With transition-state theory on HSE06-D3(BJ)//r2SCAN+rVV10, we obtain for the reaction Si-H* + Cu(hfac)(vtms) → Si-Cu(vtms)* + Hhfac (ligand exchange on a hydrogen-ended surface; vtms = vinyltrimethylsilane) on dimerized silicon (100)-(2×1) with one Si–H bond per dimer atom (1.18 nm² cell) (remark: not checked against measurements; crowded by its periodic images; the products lie above the transition state) a base-10 logarithm of the forward reaction rate constant (s⁻¹) from the adsorbed complex at 100 °C of 0.9, a base-10 logarithm of the forward reaction rate constant (s⁻¹) from the adsorbed complex at 200 °C of 3.5, a base-10 logarithm of the forward reaction rate constant (s⁻¹) from the adsorbed complex at 300 °C of 5.2 and a base-10 logarithm of the forward reaction rate constant (s⁻¹) from the adsorbed complex at 400 °C of 6.4.
With r2SCAN on HSE06 geometries, we obtain for a calcium substitutional on gallium (Ca_Ga) in hexagonal GaN (charge 0, spin 1/2, about Cs symmetry, nucleus: N with 4 Ga at 1.93 to 1.96 Å, 2.89 Å from the atom with the most spin, mean of 2 alike) a ¹⁴N quadrupole coupling constant e²qQ/h of 0.30 MHz and a Voronoi atomic spin population ρ of 0.066 electrons.
Calculations on the exchange reaction NbI5(g) + SiCl4(g) → NbClI4(g) + SiCl3I(g) with CCSD(T)//ωB97X-D3(BJ) (remark: not checked against measurements) yield an enthalpy change of the reaction at 298 K of 17.4 kJ/mol.
With DD-PBE0 on HSE06 geometries, we obtain for a complex of an oxygen substitutional on nitrogen and a germanium substitutional on aluminum (O_N–Ge_Al) in wurtzite AlN (charge -1, spin 1/2, about C1 symmetry, nucleus: Al with 4 N at 1.88 to 1.90 Å, 5.15 Å from the atom with the most spin) (remark: this charge is never the stable one; the isotropic part lacks core polarization) an a_iso(²⁷Al) of 16.0 MHz and a b(²⁷Al) = (A∥ − A_iso)/2 of 0.96 MHz.
With PBEsol on HSE06 geometries, we obtain for S on O's site next to Y on Hf's site in monoclinic HfO2 in P21/c (charge 0, spin 1/2, on the O site with 3 Hf at a mean 2.08 Å, about C1 symmetry, nucleus: Y with 6 O at 2.16 to 2.32 Å and 1 S at 2.90 Å, part of the defect, 2.9 Å from the atom with the most spin) (remark: this charge is never the stable one; the isotropic part lacks core polarization) an A_iso(⁸⁹Y) of -3.79 MHz and a ⁸⁹Y dipolar hyperfine coupling constant T (A∥ = A_iso + 2T) of -1.57 MHz.
With r2SCAN, we obtain for a complex of a silicon substitutional on boron and a carbon substitutional on boron (Si_B–C_B) in h-BN (at the measured lattice, charge 0, atom: N with 1 C at 1.33 Å, 1 B at 1.47 Å and 1 Si at 1.82 Å, 1.3 Å from the defect) a N Bader charge q (ground state) of -1.85 e and a Δq_Bader(N) relative to the pristine bulk of 0.37 e.
With transition-state theory on PBEsol, we obtain for a single Ru adatom on Ta(110) with Mg in a quarter of its top layer (remark: not checked against measurements; the search for paths was incomplete; the adatom is metastable, as it's lower once it enters or rearranges the surface; a saddle lies slightly off the traced path; the added element's arrangement is assumed; the prefactor is assumed, and may be tenfold off) a site-to-site jump frequency per path along the second-easiest direction at 25 °C of 9.2e-20 s⁻¹, a site-to-site jump frequency per path along the second-easiest direction at 100 °C of 2.9e-13 s⁻¹, a site-to-site jump frequency per path along the second-easiest direction at 250 °C of 7.9e-06 s⁻¹ and a site-to-site jump frequency per path along the second-easiest direction at 400 °C of 0.11 s⁻¹.
With HSE06 ΔSCF on r2SCAN geometries, we obtain for the nearest metal to an H on metal at an O vacancy holding one H (charge -1; with two electrons trapped on metals) in amorphous In-Ga-Zn oxide (In:Ga:Zn = 1:3:6) (remark: not checked against measurements; a learned potential made the glass; without the cell's charged background, about 0.2 eV higher per unit of positive charge; most sites may ionize in a larger cell; most sites are probably less stable than at charge +1) a Ga 2p core-level shift (CLS) averaged over 11 Ga sites and referenced to the mean Ga binding energy in the defect-free film of 0.05 eV, a lowest Ga 2p chemical shift from the mean gallium binding energy in the defect-free film (11 sites where the atom is gallium) of -0.38 eV and a Ga 2p core-level shift (CLS) from the mean Ga 2p BE of the defect-free film, maximum across the 11 sites that are Ga of 0.53 eV.